DFT results

| Crystal | Space group | Case | Functional | Remark | ²⁹Si a_iso [MHz] | Silicon-29 dipolar hyperfine coupling constant (A∥ − A_iso)/2 [MHz] |
|---|---|---|---|---|---|---|
| alpha-quartz SiO₂ | - | point defect Be(Si), charge -1, spin 1/2, about C1 symmetry, nucleus: Si with 4 O at 1.61 Å, 4.25 Å from the atom with the most spin | HSE06 | the isotropic part lacks core polarization | -1.98 | -0.37 |
| 4H-SiC | - | point defect Rh(Si), 4H polytype, charge 0, spin 1/2, on the hexagonal site of Si, about Cs symmetry, nucleus: Si with 4 C at 1.86 to 1.88 Å, 3.12 Å from the atom with the most spin | HSE06 | the isotropic part lacks core polarization | -18.3 | -1.51 |
| β-Si₃N₄ | P6₃/m, hexagonal | (Ti(Si) + Mg(Si)) complex, charge -1, spin 1/2, about C1 symmetry, nucleus: Si with 4 N at 1.73 to 1.74 Å, 3.33 Å from the atom with the most spin | PBEsol on HSE06 geometries | the isotropic part lacks core polarization | 3.80 | -0.47 |
| diamond cubic Si | Fd-3m | Au on Si's site next to interstitial Mn, charge 0, spin 2, about Cs symmetry, nucleus: Si with 4 Si at 2.32 to 2.36 Å, 4.83 Å from the atom with the most spin | DD-PBE0 on HSE06 geometries | sensitive to the k-mesh; the isotropic part lacks core polarization | -12.4 | -1.61 |
| cubic Y₂O₃ | Ia3̄, cubic | (Hᵢ + Si(Y)) complex, charge +1, spin 1/2, on the Y site with 6 O at a mean 2.28 Å, about C1 symmetry, nucleus: Si with 3 O at 1.66 to 1.67 Å, part of the defect and with the most spin | r²SCAN on HSE06 geometries | this charge is never the stable one; the isotropic part lacks core polarization | -868 | -48.1 |
| hafnon (HfSiO₄) | - | (Si(Hf) + N(O)) complex, charge -2, spin 1/2, about C1 symmetry, nucleus: Si with 1 N at 1.68 Å and 2 O at 1.77 to 1.79 Å, part of the defect and with the most spin | PBEsol on HSE06 geometries | the isotropic part lacks core polarization | -1978 | -53.5 |
| HfO2 | Pca21 | Si on Hf's site next to Si on Hf's site, charge +1, spin 1/2, about C1 symmetry, nucleus: Si with 5 O at 1.69 to 1.81 Å, part of the defect, 1.81 Å from the atom with the most spin | r²SCAN on HSE06 geometries | a lower, rearranged state exists; the electron may be partly the host's own; the isotropic part lacks core polarization | 30.0 | -0.33 |
| HfZrO4 | Pc | F on O's site next to Si on Hf's site, polar orthorhombic phase, Hf and Zr in alternate (001) planes, charge 0, spin 1/2, on the O site with 2 Hf and 1 Zr at a mean 2.11 Å, about C1 symmetry, nucleus: Si with 3 O at 1.68 to 1.72 Å, part of the defect and with the most spin | HSE06 | this charge is never the stable one; the isotropic part lacks core polarization | -1647 | -58.1 |
| zinc-blende GaAs | F4̄3m, cubic | (Si(Ga) + O(As)) complex, charge -1, spin 1/2, about Cs symmetry, nucleus: Si with 1 O at 1.60 Å and 3 As at 2.37 to 2.50 Å, part of the defect, 3.8 Å from the atom with the most spin | PBEsol on HSE06 geometries | this charge is never the stable one; not a gapped ground state in this method; rough, as it's sensitive to the k-mesh; the isotropic part lacks core polarization | -3.60 | 0.14 |
| sinoite (Si₂N₂O) | - | vanadium atom occupying a Si lattice site, charge -1, spin 1, about C1 symmetry, nucleus: Si with 1 O at 1.63 Å and 3 N at 1.68 to 1.74 Å, 3.06 Å from the atom with the most spin | PBEsol on HSE06 geometries | the isotropic part lacks core polarization | -19.9 | -1.06 |
| zircon (ZrSiO₄) | - | point defect N(O), charge +2, spin 1/2, about C1 symmetry, nucleus: Si with 4 O at 1.60 to 1.78 Å, 2.58 Å from the atom with the most spin | HSE06 | a lower, rearranged state exists; the isotropic part lacks core polarization | -24.2 | -3.56 |
| zinc-blende SiGe | - | point defect Mn(Si), an ordered alloy, charge -2, spin 5/2, about Td symmetry, nucleus: Si with 4 Ge at 2.39 to 2.40 Å, 7.88 Å from the atom with the most spin, mean of 12 alike | PBEsol on HSE06 geometries | the isotropic part lacks core polarization | -1.36 | -0.25 |
| θ-Al2O3 | C2/m | Hf on Al's site next to Si on Al's site, charge +1, spin 1/2, on the Al site with 4 O at a mean 1.77 Å and the Al site with 6 O at a mean 1.93 Å, about Cs symmetry, nucleus: Si with 4 O at 1.63 to 1.66 Å, part of the defect, 3.23 Å from the atom with the most spin | r²SCAN on HSE06 geometries | this charge is never the stable one; the isotropic part lacks core polarization | -7.12 | -0.31 |